DFT results

Formula & Space group & System & Functional & Remark & Result \\
\hline
Lu$_2$Te$_3$ & R$\bar{3}$ & neutral vacant Te site (Va$_{Te}$), Te-rich limit, 30-atom supercell & r2SCAN+rVV10 & doubtful: it includes the strain energy of another functional's geometry & defect formation energy 4.43 eV \\
Ge3Sn5 & I-42m & - & PBEsol & - & formation enthalpy 0.03 eV per atom \\
LaYAg$_2$ & Fm$\bar{3}$m & Li incorporated on the Ag sublattice (Li$_{Ag}$), 1-in-16 replacement & HSE06 & - & energy of substitution 0.66 eV \\
MnPt6Zn5 & Cmmm & (010) surface, 6.0 Å film & PBEsol & not the ground state & spin polarization around the Fermi energy -8.87 %; maximum local spin moment 3.697 Bohr magnetons \\
TaWS$_3$Se & Pm & - & rVV10 & without LO-TO splitting & highest optical phonon frequency at Γ 378 1/cm \\
RuCo2NiRh2Al6 & Pmm2 & - & r2SCAN & - & speed of sound (shear waves, polycrystal) 4.078 km/s; θ$_D$ from elastic constants 582.6 K \\
Co$_4$AgSe$_8$ & I$\bar{4}$m2 & neutral vacant Se site (Va$_{Se}$) (3-fold site), 26-atom supercell, elemental reference states & PBEsol & - & defect formation energy 1.93 eV \\
Nb2Ir2In & P4/mbm & (100) surface, 11.5 Å film & BEEF-vdW & - & surface energy σ 2.21 J m-2 \\
CaIrGa4 & Pmma & (001) surface, 6.9 Å film & r2SCAN+SOC & - & electron work function 3.44 eV \\
Ba8SrPt4 & P-1 & neutral Ba vacancy (site 1 of 4), 26-atom cell, from the pure elements & PBEsol & - & defect formation energy 2.60 eV \\
InNiO$_3$ & R3c & Cd incorporated on the Ni sublattice (Cd$_{Ni}$), 1-in-8 replacement & HSE06 & doubtful & net spin magnetization integrated over the cell 6 Bohr magnetons \\
Rb$_2$MgZn$_2$Se$_4$ & C2/m & - & HISS & - & calculated smallest direct gap 3.355 eV \\